{"formula": "amorphous RuO₂ film on Ru(0001) bearing 3.8 OH/nm² (model of the native oxide on Ru)", "case": "WF6 adsorbed, lateral cell area: 1.57 nm²", "xc": "transition-state theory on rev-vdW-DF2//r²SCAN+rVV10", "remark": "not checked against measurements; includes a rearrangement of the surface; its electronic state is in doubt; one patch of a glass that a learned potential made", "Arrhenius activation energy of molecular desorption at 250 °C [eV]": 0.71, "base-10 logarithm of the rate constant for desorption of the intact molecule in s⁻¹ at 150 °C": 9.0, "base-10 logarithm of the rate constant for desorption of the intact molecule in s⁻¹ at 250 °C": 10.6, "base-10 logarithm of the rate constant for desorption of the intact molecule in s⁻¹ at 350 °C": 11.7, "base-10 logarithm of the rate constant for desorption of the intact molecule in s⁻¹ at 450 °C": 12.5}
{"formula": "diamond cubic Si", "case": "hydrogen-platinum pair (Hᵢ–Pt_Si), charge 0, spin 1/2, about Cs symmetry, nucleus: Si with 3 Si at 2.35 to 2.37 Å and 1 Pt at 2.38 Å, 2.38 Å from the atom with the most spin", "xc": "PBEsol on HSE06 geometries", "site spin magnetisation (Voronoi-cell integration) [electrons]": 0.020}
{"formula": "second intermediate in the aqueous cleavage of the Si-O bond of Si(OSiH3)2(NH2)-OSiH3 (a cluster model of silicon oxynitride) by HF", "case": "3 further explicit waters, etchant at 1 mol/L, associative path; at this point: adduct", "xc": "B3LYP-D4/C-PCM", "Si–O(leaving group) distance [angstrom]": 1.740, "silicon–fluorine distance in the new bond [angstrom]": 1.694, "∠(new bond, bond to LG) [degrees]": 90}
{"formula": "a-InGaZnO₄ (cooling rate 270 K/ps)", "case": "O atom (bonded to 1 In, 1 Ga and 1 Zn at 1.87 to 2.05 Å), quenched sample no. 7, free of defects", "xc": "r2SCAN meta-GGA", "remark": "such values missed their lab check; a learned potential made the glass", "¹⁷O NMR quadrupolar coupling parameter C_Q [MHz]": 5.46, "electric field gradient asymmetry parameter": 0.22}
{"formula": "Nb₃B₄", "sg": "No. 71", "case": "relaxed using the r2SCAN functional, a the shortest axis and c the longest", "xc": "HSE06 + Boltzmann transport with a constant mean free path", "remark": "the same calculation in r2SCAN missed its lab check", "weak-field ordinary Hall coefficient at 295 K with the magnetic field along the a axis [×10⁻¹⁰ m³/C]": -2.46, "initial slope dρ_H/dB of the ordinary Hall resistivity for B ∥ b at 295 K (negative if electron-like) [×10⁻¹⁰ m³/C]": 0.138, "295 K low-field ordinary Hall coefficient (B along c, electrons negative, holes positive) [×10⁻¹⁰ m³/C]": -1.41, "direction-averaged ordinary low-field Hall coefficient R_H at 295 K (negative for electrons) [×10⁻¹⁰ m³/C]": -1.24}
{"formula": "V_O near the orthorhombic Hf₀.₅Zr₀.₅O₂(100)/amorphous SiO₂ interface", "case": "5.7 Å into orthorhombic Hf₀.₅Zr₀.₅O₂ from interface 2, site bonded to 2 Hf + 1 Zr", "xc": "HSE06 hybrid DFT", "remark": "one site in one model", "net spin magnetic moment in charge state -1 [Bohr magnetons]": 1, "shortest Hf-Zr internuclear distance across the vacancy with the defect in charge state -1 [angstrom]": 3.30, "largest Hirshfeld-projected spin on any one atom, an Zr atom, charge state -1 [Bohr magnetons]": 0.30}
{"formula": "CHF₃ over hydroxylated h-La₂O₃(0001) (hexagonal, 10.0 OH per nm²)", "case": "molecular adsorbate, areal density 0.83 nm⁻²", "xc": "rev-vdW-DF2//r²SCAN+rVV10", "remark": "not checked against measurements; one of several forms of this termination; the surface is metastable, as it has a lower form", "adsorption energy (negative if bound) [eV]": -0.32}
{"formula": "clean ruthenium (0001) surface", "case": "bis(cyclopentadienyl)ruthenium adsorbed on a full inhibitor layer of butanal (bound by butanal → C4H7O* + ½ H2; 3.8 per nm²), lateral cell area: 1.57 nm²", "xc": "transition-state theory on r²SCAN+rVV10", "remark": "not checked against measurements; with estimated vibrations", "Arrhenius activation energy of molecular desorption at 250 °C [eV]": 0.61, "log10 of the prefactor of molecular desorption in s⁻¹ at 250 °C": 16.3, "base-10 logarithm of the rate constant for desorption of the intact molecule in s⁻¹ at 150 °C": 9.0, "base-10 logarithm of the rate constant for desorption of the intact molecule in s⁻¹ at 250 °C": 10.4, "base-10 logarithm of the rate constant for desorption of the intact molecule in s⁻¹ at 350 °C": 11.4}
{"formula": "clean (100) surface of TiN", "case": "surface Ti atom (bonded to 5 N, and to O of the adsorbate; 0.3 Å above the adsorbate-free surface's top heavy atom; one of 3 alike) beside the adsorbed product of the step RuO4 → RuO3* + O*, surface coverage 0.86 nm⁻²", "xc": "r²SCAN ΔSCF on r²SCAN+rVV10 geometries", "remark": "its lab check passed, but had no case like this; may be in another magnetic state; its calibration, in a metal, may not carry over; the product may have lower forms; may include a change of magnetic state", "Ti 2p3/2 core-level binding energy (CLBE, Fermi-level reference, aligned to one measured peak) [eV]": 454.91}
{"formula": "a-SiO₂ with a surface OH coverage of 4.1 per nm²", "case": "tricarbonyl(1,3-cyclohexadiene)ruthenium adsorbed on a full inhibitor layer of butylphosphonic acid (bound by BuPO3H2 + OH* → PC4H10O3* + H2O; 3.4 per nm²), lateral cell area: 1.45 nm²", "xc": "transition-state theory on r²SCAN+rVV10", "remark": "not checked against measurements; one patch of a glass that a learned potential made; the slab has a lower form; with estimated vibrations", "Arrhenius activation energy of molecular desorption at 250 °C [eV]": 0.54, "log10 of the prefactor of molecular desorption in s⁻¹ at 250 °C": 18.1, "base-10 logarithm of the rate constant for desorption of the intact molecule in s⁻¹ at 150 °C": 11.6, "base-10 logarithm of the rate constant for desorption of the intact molecule in s⁻¹ at 250 °C": 12.8}
{"formula": "the gas-phase ligand exchange Si(CH3)3(N(CH3)2) + SiH3N(CH3)2 → Si(CH3)2(N(CH3)2)2 + SiH3CH3", "xc": "transition-state theory with Eckart tunneling on r²SCAN-D4//ωB97X-D3(BJ)", "remark": "not checked against measurements", "common logarithm of the high-pressure limiting rate coefficient in cm³ molecule⁻¹ s⁻¹ at 100 °C": -47.8, "common logarithm of the high-pressure limiting rate coefficient in cm³ molecule⁻¹ s⁻¹ at 200 °C": -41.5, "common logarithm of the high-pressure limiting rate coefficient in cm³ molecule⁻¹ s⁻¹ at 300 °C": -37.3, "common logarithm of the high-pressure limiting rate coefficient in cm³ molecule⁻¹ s⁻¹ at 400 °C": -34.4}
{"formula": "Co(C₂H₅)Cl(a) → CoCl(a) + C₂H₅(a) on the cobalt (0001) surface", "xc": "rev-vdW-DF2", "remark": "this method missed its lab check", "forward activation barrier from the adsorbed reactant [eV]": 0.51}
{"formula": "CoSi₂(111) (bare, Si-Co-Si termination)", "case": "surface Si atom (bonded to H, 3 Co and 2 Si; level with the adsorbate-free surface's top heavy atom) beside reacted SiH4 (split into SiH3 (on Co) and H (on Co and Si)), surface coverage 0.91 nm⁻²", "xc": "PBEsol ΔSCF on r²SCAN+rVV10 geometries", "remark": "its lab check passed, but had no case like this; other products may be lower", "Si 2p3/2 core-level binding energy (CLBE, Fermi-level reference, aligned to one measured peak) [eV]": 99.28, "Si 2p3/2 binding energy shift relative to the substrate peak [eV]": -0.30}
{"formula": "Rh", "sg": "Fm-3m", "case": "open step along [11-2] on the (111) surface, unreconstructed, one layer high, from the vicinal (132) surface with terraces 5.3 Å wide, for the Rh atom with 6 neighbours within 3.20 Å", "xc": "DFT (PBEsol)", "atomic shift from the bulk-truncated position perpendicular to the vicinal plane (positive toward the vacuum) [angstrom]": -0.16, "mean signed deviation of bond lengths from their bulk values [%]": -2.8, "occupied d-band center relative to the Fermi level [eV]": -2.22}
{"formula": "a-Al₂O₃ with a surface OH coverage of 7.2 per nm²", "case": "reaction [C8H17S]* + MoCl5 → Cl* + [C8H17S]MoCl4 at a full inhibitor layer of 1-octanethiol (bound by OctSH + OH* → C8H17S* + H2O; 4.5 per nm²), less one molecule per cell,, 1.11 nm² periodic slab, gas held at 10 Pa", "xc": "transition-state theory on rev-vdW-DF2//r²SCAN+rVV10", "remark": "not checked against measurements; from a constrained structure, not a true saddle; in the adsorbed product the ligand only bridges to the surface; one patch of a glass that a learned potential made; the slab has a lower form; the true top may be higher; with estimated vibrations", "log10 of the site-normalised net rate (s⁻¹) at 250 °C, parallel reactions not considered": 1.7, "log10 of the site-normalised net rate (s⁻¹) at 400 °C, parallel reactions not considered": 0.8, "log10 of the site-normalised net rate (s⁻¹) at 550 °C, parallel reactions not considered": 0.2}
{"formula": "first TS on the Al–O cleavage pathway for attack of HF together with H₃O⁺ on the Al₂O₃ model cluster Al(OH)F(H₂O)-OAl(OH)₂(H₂O) in water", "case": "3 further explicit waters, etchant at 1 mol/L, its parts already together, a path on which the metal first binds the new group; at this point: Al-F forms and H transfer", "xc": "B3LYP-D4/C-PCM", "Al–O(leaving group) distance [angstrom]": 1.847, "modulus of the imaginary frequency ω_i [cm-1]": 68, "internuclear distance of the nascent Al–F bond [angstrom]": 2.964, "forming bond–leaving group bond angle [degrees]": 63}
{"formula": "wurtzite aluminum nitride", "sg": "P63mc", "case": "Bi substitutional on Al, neutral charge state, defect density 1×10²⁰ cm⁻³", "xc": "PBEsol (partly with r²SCAN force constants) + T-matrix and Boltzmann transport", "remark": "the same calculation in r2SCAN missed its lab check", "mean phonon-defect scattering rate τ⁻¹ at 2 THz from the force-constant perturbation V_K alone [ns⁻¹]": 2.6, "mean phonon-defect scattering rate τ⁻¹ at 3 THz from the force-constant perturbation V_K alone [ns⁻¹]": 28, "mean phonon-defect scattering rate τ⁻¹ at 4 THz from the force-constant perturbation V_K alone [ns⁻¹]": 350, "mean phonon-defect scattering rate τ⁻¹ at 6 THz from the force-constant perturbation V_K alone [ns⁻¹]": 120, "mean phonon-defect scattering rate τ⁻¹ at 8 THz from the force-constant perturbation V_K alone [ns⁻¹]": 110, "mean phonon-defect scattering rate τ⁻¹ at 12 THz from the force-constant perturbation V_K alone [ns⁻¹]": 46}
{"formula": "dissociative electron ionisation of an isolated SO₂F molecule into SOF⁺, atomic oxygen and 2 outgoing electrons", "xc": "PBE0-D3(BJ)//ωB97X-D3(BJ)", "remark": "not checked against measurements", "thermochemical onset at 0 K [eV]": 13.64}
{"formula": "pristine TiN(100) against an amorphous Al₂O₃ surface carrying 7.2 OH groups per nm²", "case": "initial uptake of bis(ethylbenzene)molybdenum after the inhibitor acetic acid (100 Pa; a layer with a one-molecule gap in each cell wherever it stays), precursor pressure of 10 Pa", "xc": "transition-state theory on optB88-vdW//r²SCAN+rVV10 (no better than guessing on published processes)", "remark": "r2SCAN+rVV10 missed its lab check on sticking probabilities; first steps on ideal surfaces, not a film's selectivity; one patch of a glass that a learned potential made; the slab has a lower form; this approach missed its lab check on selectivity; uptake on Al2O3 is rough; uptake on TiN(100) is rough", "lg of the uptake rate on TiN(100) relative to that on Al₂O₃, at 150 °C": -10.8, "lg of the uptake rate on TiN(100) relative to that on Al₂O₃, at 250 °C": -9.1, "lg of the uptake rate on TiN(100) relative to that on Al₂O₃, at 350 °C": -7.9}
{"formula": "the gas-phase dissociation Pt(CO)2(SMe2)⁺ → Pt(CO)2 + Me2S⁺", "xc": "ωB97M-V//ωB97X-D3(BJ)", "remark": "not checked against measurements", "dissociation energy (T = 0 K) [eV]": 2.01}
{"formula": "NO adsorbed on bare bixbyite-structured Y₂O₃(111)", "case": "molecular adsorbate, areal density 0.52 nm⁻²", "xc": "HSE06-D3//r²SCAN+rVV10", "remark": "not checked against measurements", "adsorption energy (negative if bound) [eV]": -0.46}
{"formula": "wurtzite-structure GaN with 8.33% of its cation sites occupied by In", "case": "(0001) layer biaxially strained by 0%, one Ga₄₄In₄N₄₈ quasirandom cell, no configurational averaging", "xc": "r²SCAN+rVV10", "remark": "the same calculation in HSE06 missed its lab check", "calculated electronic band gap (counting any defect levels) [eV]": 2.05}
{"formula": "clean (10-10) surface of GaN", "case": "surface Ga atom (bonded to 4 N, and to Mo of the adsorbate; 1.2 Å below the adsorbate-free surface's top heavy atom) beside the adsorbed product of the step MoO2Cl2 → MoO2Cl* + Cl*, surface coverage 1.01 nm⁻²", "xc": "PBEsol ΔSCF on r²SCAN+rVV10 geometries", "remark": "its lab check passed, but had no case like this; its calibration, in a metal, may not carry over; the product may have lower forms", "Ga 2p3/2 XPS peak position on a binding-energy scale zeroed at the adsorbate-free surface's vacuum level and calibrated with one measured line [eV]": 1121.99}
{"formula": "SiF(OSiH₃)₃ + NH₂OH reaction yielding SiF(ONH₂)(OSiH₃)₂ + SiH₃(OH) in water", "case": "pure water as a continuum only, non-dissociated solutes at 1 mol/L", "xc": "PBE0-D3(BJ)/SMD//B3LYP-D4", "remark": "checked against only a few measurements", "Gibbs free energy of reaction at 25 °C [kJ mol⁻¹]": 22.7}
{"formula": "interstitial H in a stack of amorphous HfO2 and amorphous SiO2 between TiN(001) electrodes with 1.7 more O per nm²", "case": "10.4 Å from the electrode's outer plane at interface 2 (with the amorphous SiO2) and 0.5 Å from the boundary between the oxides, in the amorphous SiO2, 8.6×10¹³ per cm²", "xc": "r2SCAN meta-GGA", "remark": "one site in one model; the charge is unsure", "charge state q(E_F = E_F,electrode) [e]": -1}
{"formula": "CO on Se's site in free-standing monolayer InSe", "xc": "r²SCAN+rVV10", "remark": "the same atoms are lower as another defect; not checked against measurements", "formation energy when neutral (from graphite, O2 gas and solid Se) [eV]": 1.87}
{"formula": "PdBe₅", "sg": "No. 216", "case": "r2SCAN-optimized geometry", "xc": "LAK", "G/A (ballistic) across (001) [×10¹⁵ S/m²]": 0.336, "G/A (ballistic) across (110) [×10¹⁵ S/m²]": 0.325, "G/A (ballistic) across (111) [×10¹⁵ S/m²]": 0.324}
{"formula": "gas-phase dissociation Te(tBu) → Te + tBu", "xc": "r²SCAN-D4//ωB97X-D3(BJ)", "remark": "not checked against measurements", "bond dissociation energy at 0 K [eV]": 1.81}
{"formula": "amorphous HfO2 with 6.7 OH per nm²", "case": "reaction O-H* + HfCl4 → O-HfCl3* + HCl at a full inhibitor layer of acetic acid (bound by AcOH + OH* → C2H3O2* + H2O; 6.7 per nm²), less one molecule per cell,, 1.19 nm² cell", "xc": "HSE06-D3(BJ)//r²SCAN+rVV10", "remark": "not checked against measurements; from a constrained structure, not a true saddle; one patch of a glass that a learned potential made", "E_TS − E(separated reactants) [eV]": -0.01, "surface reaction barrier starting from the adsorbed state [eV]": 1.78, "change in transition-state energy due to the inhibitor (inhibited − uninhibited, most favorable site on each) [eV]": 1.75}
{"formula": "(10-10)-oriented 180° domain wall in ZnO with the wurtzite structure", "case": "(10-10) inversion domain boundary, IDB* structure, ε_xx = ε_yy = +5% with z ∥ c", "xc": "r²SCAN+rVV10", "mean Zn bond length inside a domain [angstrom]": 2.003, "mean Zn bond length at the domain wall [angstrom]": 2.008, "mean bond length of Zn at the moving wall's transition state [angstrom]": 2.021}
{"formula": "adsorbate-free Ir(111)", "case": "Cl atom (bonded to Hf) of intact adsorbed HfCl4, surface coverage 0.98 nm⁻²", "xc": "RPBE ΔSCF on r²SCAN+rVV10 geometries", "remark": "not checked against measurements; a charge-transfer final state, so the main line may lie higher", "Cl 2p3/2 CLS vs. Hf-bonded Cl in gas-phase HfCl₄ (WF of the adsorbate-free surface added) [eV]": -2.43}
{"formula": "MoTe₂ (H phase, 3 layers, stacking: AbA BaB AbA)", "case": "site order: bottom to top, uppercase = anion", "xc": "HSE06 on r²SCAN+rVV10 geometries", "remark": "not checked against measurements", "valence band maximum at the K point with respect to the top-surface vacuum level [eV]": -5.150, "VBM weight on layer 1 from the bottom [%]": 28, "VBM weight on layer 2 from the bottom [%]": 44, "VBM weight on layer 3 from the bottom [%]": 28, "E_CBM(0.60 Γ→K) − E_vac (top side) [eV]": -3.790, "CBM weight on layer 1 from the bottom [%]": 25}